{"compound": "CrSnO4", "space_group": "C2/m", "method": "DFT (HSE06)", "HSE06 starting-point band gap for G0W0 [eV]": 1.93}
{"compound": "BaB2Se4", "space_group": "Cccm", "method": "DFT (PBE)", "average volume per atom [A^3/atom]": 25.4}
{"compound": "VCrO3", "space_group": "P1", "method": "r2SCAN+rVV10", "average volume per atom [A^3/atom]": 9.7}
{"compound": "GaCo7", "space_group": "P-6m2", "method": "r2SCAN meta-GGA", "calculated electronic band gap [eV]": 0.00}
{"compound": "NiTeSe", "space_group": "P21/c", "method": "r2SCAN meta-GGA", "average volume per atom [A^3/atom]": 21.1}
{"compound": "HfO2", "space_group": "P-62m", "system": "compare: structure", "method": "PBE against the same structure", "PBE energy relative to the lower-energy structure reported in the trial [meV/atom]": 172}
{"compound": "SnCu2Br2Cl4", "space_group": "P1", "method": "HSE06 hybrid DFT", "calculated minimum direct energy gap [eV]": 2.02, "ρ_calc [g/cm³]": 3.50, "energy relative to the most stable decomposition products [meV/atom]": 32}
{"compound": "HgAgCsSe2", "space_group": "Cmme", "method": "r2SCAN meta-GGA", "ρ_calc [g/cm³]": 6.70, "energy relative to the most stable decomposition products [meV/atom]": 30, "E_coh [eV/atom]": 2.45}